DFT results

We ran optB88-vdW on hafnium triselenide (HfSe₃) (space group P2₁/m, #11) and found that its density of states within about 0.4 eV of the Fermi level is 0.133 states/eV per atom. We ran r²SCAN on Sr₂Mg₂AgAu₃Zn₂ (space group C2, #5) (remark: doubtful: it includes the strain energy of another functional's geometry) and found that its energy of formation is -0.48 eV/atom. When UCuSb₂ (space group P4/nmm, #129) is calculated with MACE-MPA-0 (machine-learned potential), the volume is 22.6 Å³/atom. We ran PET-OMat-S (machine-learned potential) on SrCa₃Ge₂ (space group Pmc2₁, #26) and found that its energy of formation is -0.61 eV/atom. When MgZn₂O₃ (010) (space group Cc, #9) (14.5 Å thick) is calculated with BEEF-vdW, the ionization energy is 5.85 eV. When Ag substituting for Pd in Sc2Pd (space group Fd-3m) (1 in 8) is calculated with PET-OMat-S (machine-learned potential), the substitution energy is 1.30 eV. When the (100) surface plane of sodium monouranate (Na₂UO₄) (space group Pbam, #55) (11.4 Å thick) is calculated with HISS+SOC, the calculated smallest direct gap is 4.259 eV. When an Y_Ti center in delta′-dititanium nitride (1-in-20 replacement) is calculated with HSE, the substitution energy is 1.71 eV.